Computed values

reactant complex of the gas-phase protolysis Co(tmeda)Cl2 + (CH3)3CNH2 → Co((CH3)3CNH)(tmeda)Cl + HCl, quartet; tmeda: tetramethylethylenediamine; ωB97X-D3(BJ); scissile Co–Cl bond distance 2.32 Å; MBO(Co–Cl) for the bond broken during the reaction 0.71; scissile H–N bond distance 1.02 Å; MBO(H–N) for the bond broken during the reaction 0.92; r_Co–N (bond formed during the reaction) 2.19 Å; Co-N MBO (bond formed on reaction) 0.38